| compound | symmetry | system | functional | remark | result | measured |
|---|---|---|---|---|---|---|
| Sb2Sn2O7 | Fd-3m | - | LAK | doubtful: it includes the strain energy of another functional's geometry | E_form -1.59 eV/atom | - |
| MgZn3O4 | P3m1 | (11-20) surface, 4.9 Å film | HSE06@PBE | - | electron affinity (EA) 3.77 eV | - |
| In3Ga4AlP8 | Pm | Si substituting for Ga (site 2 of 4), 1 in 8 | SevenNet-0 (machine-learned potential) | - | energy of substitution 0.57 eV | - |
| Ba2TiTaO6 | P4/mmm | neutral barium vacancy, supercell size: 30 atoms, reference: pure elements | GGA-PBE | - | defect formation energy 3.16 eV | - |
| molybdenum sulfoselenide (MoSeS) | Pm | 2D slab, 1 ML | HSE06@PBE | - | E_vac − E_VBM 5.68 eV | - |
| RuCoSi2 | P4/mmm | - | GGA-PBEsol | without LO-TO splitting | maximum zone-center phonon frequency (no LO-TO splitting) 468 cm⁻¹ | - |
| Pt2Si3(0001) surface | P6_3/mmc | film 6.0 angstroms in thickness | GGA-PBEsol | - | work function Φ 4.27 eV | - |
| gallium monosulfide (GaS) | P6_3mc | 2D slab, 2-layer-thick film | r2SCAN+D3(BJ) | - | conduction-band effective mass 0.50 m_0 | - |
| sodium bismuth tetrafluoride (NaBiF4) | R-3m | (11-20) facet, film 6.0 angstroms in thickness | DFT-LDA | - | electron affinity (EA) 2.60 eV | - |
| theta-Al2O3 | C2/m | (100) surface, 11.6 Å film | GGA-PBEsol | - | electron affinity (EA) 2.72 eV | Al2O3 (phase not stated): electron affinity = 1.92 eV |
| orthorhombic calcium hafnium oxide | Pnma | - | DFT-LDA | - | mean atomic volume 12.2 A^3/atom | - |
| Al3Sn | I4/mmm | - | GGA-PBEsol | - | cell parameter a 4.196 angstrom; unit cell dimension c 8.624 angstrom; crystal density 4.368 g/cm³; nearest-neighbor distance averaged over all atoms 2.967 angstrom; minimum distance between any two atoms 2.967 angstrom | - |